r²SCAN+rVV10 predicts that a substrate-free Hf0.5Zr0.5O2 film 8 cation layers thick, cut parallel to the (112) plane of the tetragonal P42/nmc crystal (indexing basis (a, b, c) = (3.6, 3.6, 5.2) Å, interleaved Hf and Zr planes, ε_∥ = +1.5% (biaxial), both faces bare) (remark: not checked against measurements; it may have no barrier to the lower form; only metastable) has a surface stress along the 5.14 Å cell edge (tensile positive) of -5.95 N/m, an in-plane surface stress normal to the 5.14 Å lattice vector (positive = tensile) of 2.97 N/m and an unsigned shear surface stress along the cell's 5.14 Å side of 0.02 N/m.